First-principles data

## hexagonal La$_3$AuGa$_3$Ge$_2$ in P$\bar{6}$2m
r²SCAN results
electrons per atom (filled shells, La 5d): 2.2
band centre from the Fermi level (filled shells, La 5d): -2.54 eV
electrons per atom (filled shells, La 4f): 0.2
band centre from the Fermi level (filled shells, La 4f): -1.89 eV
electrons per atom (filled shells, Au 5d): 9.4
band centre from the Fermi level (filled shells, Au 5d): -5.43 eV

## monoclinic LiCd$_3$PS$_6$ in Cc
r²SCAN results
mean Bader charge (Li): 0.90 e
mean Bader charge (Cd): 0.96 e
mean Bader charge (P): 1.57 e
mean Bader charge (S): -0.89 e

## CsRb2InP2 in Ibam
r2SCAN+rVV10 results
electrons per atom (filled shells, Cs 5p): 5.9
band centre from the valence band top (filled shells, Cs 5p): -9.58 eV
electrons per atom (filled shells, Rb 4p): 6.0
band centre from the valence band top (filled shells, Rb 4p): -12.05 eV
electrons per atom (filled shells, In 5s): 1.1
band centre from the valence band top (filled shells, In 5s): -5.32 eV

## KNaPdCl6 in P312
r2SCAN+rVV10 results
electrons per atom (filled shells, K 3p): 6.0
band centre from the valence band top (filled shells, K 3p): -11.31 eV
electrons per atom (filled shells, Pd 4d): 8.2
band centre from the valence band top (filled shells, Pd 4d): -3.41 eV
electrons per atom (filled shells, Cl 3p): 5.4
band centre from the valence band top (filled shells, Cl 3p): -1.29 eV

## monoclinic CaMoF$_5$ in C2/c
r2SCAN+U results
field gradient Vzz (Ca): -3.20 ×10²¹ V/m²
field gradient's asymmetry (Ca): 0.21
quadrupole coupling size (Ca): 3.16 MHz
highest NQR line (Ca): 0.674 MHz
field gradient Vzz (Mo): 8.65 ×10²¹ V/m²
field gradient's asymmetry (Mo): 0.93

## BaPbCr2O8 in C2/m
r²SCAN results
field gradient Vzz (Ba): -19.7 ×10²¹ V/m²
field gradient's asymmetry (Ba): 0.16
quadrupole coupling size (Ba): 113 MHz
highest NQR line (Ba): 56.5 MHz
field gradient Vzz (Pb): -19.6 ×10²¹ V/m²
field gradient's asymmetry (Pb): 0.04

## monoclinic C$_{12}$H$_7$Cl$_3$ (trichlorobiphenyl) in Cc
HSE results
calculated band gap: 4.04 eV

## monoclinic SrPtAl$_{11}$ in C2/m
r²SCAN results
absorption of a small sphere in water (400 to 700 nm): 7.4 μm²/μm³
absorption of a small sphere in water (700 to 1350 nm): 1.9 μm²/μm³

## tetragonal Ti$_8$FeRh$_3$ in P4/mmm
r²SCAN results
interband ε2 (3 eV): 16
interband ε2 (5 eV): 11

## orthorhombic KUO$_3$Br in Cmcm
r2SCAN shifted to the HSE06 gap with spin–orbit coupling results
refractive index at long wavelengths: 1.85
electronic permittivity: 3.41
refractive index at 589 nm: 1.91
birefringence at long wavelengths: 0.081
birefringence at 589 nm: 0.132
Abbe number: 17

## tetragonal SrFe$_2$As$_2$ (Sr-122) in I4/mmm
r²SCAN results
interband ε2 (3 eV): 9.3
interband ε2 (5 eV): 9.5

## tetragonal Nb$_3$Ru$_4$Al in P4/mmm
r²SCAN results
interband ε2 (0.5 eV): 49
interband ε2 (0.75 eV): 54
interband ε2 (1 eV): 40
interband ε2 (1.25 eV): 24
interband ε2 (1.5 eV): 23
interband ε2 (2 eV): 27

## trigonal Ag$_4$ZnAl$_7$ in P$\bar{3}$m1
r²SCAN results
calculated band gap: 0.00 eV

## orthorhombic Mo$_4$BeB$_3$ in Pmm2
r²SCAN results
volume: 10.5 Å³/atom

## monoclinic BaB$_4$O$_6$F$_2$ in P2$_1$/c
r²SCAN results
electron mass (along b): 0.53 m_e
electron mass (at 15° from [10−1]): 0.67 m_e
electron mass (at 25° from [101]): 0.78 m_e

## Sr2NiF7 in P21/c
r2SCAN+U results
electron density of states mass: 16 m_e
effective density of conduction states at 300 K: 1.6e+21 per cm³
distance to the next conduction band of its spin: 0.00 eV
distance to the conduction bottom of the other spin: 1.48 eV
hole mass: 7.2 m_e
hole density of states mass: 8.0 m_e

## Sr2Au3P in Fmmm
r²SCAN results
states at the Fermi level per eV per atom of its element (Sr 4d): 0.42
states at the Fermi level per eV per atom of its element (Au 5d): 0.075
states at the Fermi level per eV per atom of its element (P 3p): 0.37

## La3Mg3Ni2 in C2/m
r²SCAN results
bulk modulus: 46 GPa

## trigonal InVF$_6$ in P$\bar{3}$1c
r2SCAN+U results
hole mass (in the ab plane): 26 m_e

## orthorhombic ZnMnSiO$_4$ in Cmcm
r2SCAN+U results
energy above hull: 28 meV/atom
density: 4.60 g/cm³

## orthorhombic MoGaAl$_4$ in Cmc2$_1$
r²SCAN results
mean interband ε2 from 800 to 2500 nm: 33

## monoclinic N$_2$TeSe$_2$ in C2/m
r2SCAN with spin–orbit coupling results
valence spin splitting: 0.00 meV
valence spin splitting coefficient α: 0.00 eV Å
conduction spin splitting: 0.00 meV
conduction spin splitting coefficient α: 0.00 eV Å

## triclinic Cs$_2$Al$_2$O(PO$_4$)$_2$ in P$\bar{1}$
r²SCAN results
electrons per atom (filled shells, Cs 5p): 5.9
band centre from the valence band top (filled shells, Cs 5p): -5.85 eV
electrons per atom (filled shells, Al 3p): 0.7
band centre from the valence band top (filled shells, Al 3p): -4.11 eV
electrons per atom (filled shells, P 3p): 1.1
band centre from the valence band top (filled shells, P 3p): -5.01 eV

## YRh4Ga6 in P-6m2
r²SCAN results
colour CIELAB (L*): 80
colour CIELAB (a*): 2
colour CIELAB (b*): 1
colour CIELAB (C*): 2

## monoclinic BiSb (bismuth antimonide) in P2/m
r2SCAN+rVV10 results
mean Bader charge (Bi): 0.14 e
mean Bader charge (Sb): -0.14 e

## tetragonal Ta$_2$Ni$_9$Ga in P4/mmm
r²SCAN results
volume: 11.7 Å³/atom

## Pt8Ga2Ge in C2/m
r²SCAN results
states at Fermi level with spin-orbit coupling: 0.41 per eV per atom

## tetragonal TiMnRuGe in I$\bar{4}$m2
r²SCAN results
bulk modulus: 169 GPa

## IrZn4Ga in C2/c
r²SCAN results
interband ε2 (3 eV): 21
interband ε2 (5 eV): 11

## monoclinic CrN$_6$H$_{18}$I$_7$ in C2/m
r2SCAN+U+rVV10 shifted to the HSE06 gap results
refractive index at 589 nm (along b): 1.86
refractive index at 589 nm (at 5° from c): 2.25
refractive index at 589 nm (nearly perpendicular to the bc plane): 3.44

## RbTl2TaCl8 in P2/m
r2SCAN+rVV10 results
field gradient Vzz (Rb): -4.35 ×10²¹ V/m²
field gradient's asymmetry (Rb): 0.04
quadrupole coupling size (Rb): 14.0 MHz
highest NQR line (Rb): 7.02 MHz
field gradient Vzz (Tl): 19.6 ×10²¹ V/m²
field gradient's asymmetry (Tl): 0.66

## orthorhombic TlCeCuS$_3$ in Cmcm
r²SCAN results
volume: 24.3 Å³/atom